compound & case & theory & remark & result \\
\hline
an isolated pair of neutral V and Ir atoms & lowest electronic state found, relative to the separate atoms & scalar-relativistic CCSD(T) & not checked against measurements & interaction energy (0.9 Å apart) 225.1 eV \\
Nb(110) bearing 4.9 terrace Cl per nm² & etch step *NbOCl + *Cl → NbOCl2(g) (the Nb is an adatom, and takes Cl from the terrace), A = 1.23 nm² per surface cell & RPBE//r²SCAN+rVV10 & not checked against measurements; the open-shell product is less sure & reaction energy (to the separated products) 2.75 eV; desorption energy of the gaseous product 2.27 eV; desorption energy of the gaseous product (from its lowest adsorbed form found) 2.64 eV \\